First-principles data

Within DFT-HSE06, the V_N[0] defect (site 1 of 4) in TaNb7N4 (#156) (periodic cell with 48 atoms) is found to have a density of states within about 0.4 eV of the Fermi energy of 0.401 states/eV per atom. Ba substituting for Sr in Sr2PtNiO6 (R-3) (1 in 6) was studied in DFT-r2SCAN (remark: doubtful: the cell isn't fully relaxed), where its density of states within about 0.4 eV of the Fermi energy equals 0.546 states/eV per atom, its spin polarization ratio near the Fermi energy equals -58.53 %, its cell spin magnetic moment equals 12 Bohr magnetons and its maximum local spin moment equals 1.786 Bohr magnetons.